r2SCAN meta-GGA gives Y2PtCu3 (Pmm2) a nearest neighbours (Cu–Cu) of 2.38 Å, a nearest neighbours (Pt–Cu) of 2.51 Å, a nearest neighbours (Y–Cu) of 2.98 Å and a nearest neighbours (Y–Pt) of 3.01 Å. r2SCAN meta-GGA predicts that Ta3V3Sb2 (R32) has a resistivity times mean free path along worst axis of 36.8 ×10⁻¹⁶ Ω m². r²SCAN+rVV10 gives CaLa2MgN (P4/mmm) a colour CIELAB (L*) of 74, a colour CIELAB (a*) of -2, a colour CIELAB (b*) of -3 and a colour CIELAB (C*) of 3. r2SCAN meta-GGA predicts that AgAu2Bi (P4/mmm) has a wavelength (dip in reflectance) of 500 nm and a reflectance (dip in reflectance) of 57 %. r2SCAN meta-GGA predicts that ordered Sr0.5Ca0.5Ir (Amm2) has an electrons per atom (filled shells, Ir 5d) of 8.3 and a band centre from the Fermi level (filled shells, Ir 5d) of -2.59 eV. r2SCAN meta-GGA predicts that Pt5Ge (C2/m) has a formation energy of -0.20 eV/atom. r2SCAN meta-GGA predicts that LaIr3Si2 (Imma) has a permittivity at 633 nm (ε1) of 7.8 and a permittivity at 633 nm (ε2) of 18. HSE06 hybrid DFT predicts that Na2CeVCl8 (P2/m) has a computed least direct gap of 2.50 eV.